A-type La$_2$O$_3$, Al$_\text{La}$–Zr$_\text{La}$, charge +1, atom: O with 1 Al at 1.80 Å, 1 Zr at 2.14 Å and 2 La at 2.47 Å, 1.8 Å from the defect by r2SCAN meta-GGA -> ground-state Bader charge of O -1.49 e, change in O Bader charge relative to the perfect crystal -0.13 e
monoclinic HfO$_2$, Sn$_\text{Hf}$–V$_\text{O}$, charge -2, on the O site with 3 Hf at 2.04 to 2.14 Å by r2SCAN meta-GGA (remark: the vacancy's electrons may be shared out unevenly) -> Q_O (Bader, single atom at r = 2.3 Å from the defect centre) -1.29 e, Q_O (Bader, single atom at r = 2.5 Å from the defect centre) -1.29 e, Q_Hf (Bader, single atom at r = 2.5 Å from the defect centre) 2.37 e, Q_Hf (Bader, single atom at r = 2.6 Å from the defect centre) 2.36 e, average net Bader charge of 2 oxygen atoms at a distance of 2.8 Å from the defect centre -1.31 e, Q_O (Bader, single atom at r = 2.9 Å from the defect centre) -1.31 e
baddeleyite (O$_2$Zr), Au$_\text{Zr}$, charge -1 by r2SCAN meta-GGA -> average Bader charge of 2 O atoms 2.0 Å from the defect center (lower-valued of 2 types at that distance) -1.18 e, q$_{Bader}$(O) at 2.0 Å from the defect centre (mean of 2 atoms, higher-valued of 2 distinct sets there) -1.12 e, Q_O (Bader, single atom at r = 2.9 Å from the defect centre) -1.23 e, average net Bader charge of 3 oxygen atoms at a distance of 3.0 Å from the defect centre -1.30 e, Q_Zr (Bader, single atom at r = 3.0 Å from the defect centre) 2.65 e, Q_O (Bader, single atom at r = 3.1 Å from the defect centre) -1.30 e
silanol-terminated SiO$_2$ (α-cristobalite, (101) face) with 4.9 single ≡Si–OH sites per nm², O atom (in Cl3HMoO2; bonded to H, O and Mo; donating an H bond to O) of the adsorbed product of the step O-MoCl4* + H2O2 → O-MoCl3(OOH)* + HCl (earlier: MoCl5 binds at O-H and loses Cl as HCl), coverage 0.61 per nm² by r²SCAN on r²SCAN+rVV10 geometries (remark: the product may have lower forms; less sure, as electrons probably drifted into a level that the hole pulls down) -> Bader charge of O with the core hole (hole charge included) -0.44 e, Bader electrons gained by the adsorbate upon core-hole creation (overestimates the charge transfer) 0.20
a-Al$_2$O$_3$ with OH coverage of 7.2 nm⁻², O atom (bonded to H and P; donating an H bond to O) of intact adsorbed BuPO3H2, coverage 0.45 per nm² by r²SCAN on r²SCAN+rVV10 geometries (remark: one small patch, and a learned potential made the glass; the surface is metastable, as it has a lower form) -> ground-state Bader charge of O -1.48 e, Bader charge of O with the core hole (hole charge included) -0.83 e, Bader electrons gained by the adsorbate upon core-hole creation (overestimates the charge transfer) 0.15
(010)-oriented β-Ga$_2$O$_3$ with a hydroxylated surface (terminal OH: 5.8 × 10¹⁴ cm⁻², bridging OH: 5.8 × 10¹⁴ cm⁻²), surface O atom (bonded to 2 H; accepting an H bond from O, donating an H bond to F; 0.2 Å below the adsorbate-free surface's top heavy atom) beside reacted HF (split into F (on Ga) and H2O (with OH from the slab, with no bond to the surface)), coverage 0.73 per nm² by r²SCAN on r²SCAN+rVV10 geometries (remark: other products may be lower) -> ground-state Bader charge of O -1.35 e, Bader charge of O with the core hole (hole charge included) -0.92 e
HfZrO4 in Pc, Mg on Hf's site next to Si on Hf's site, polar orthorhombic phase, Hf and Zr in alternate (001) planes, charge -2 by r2SCAN meta-GGA -> Q_O (Bader, single atom at r = 4.0 Å from the defect centre) -1.38 e, Q_O (Bader, single atom at r = 4.4 Å from the defect centre) -1.35 e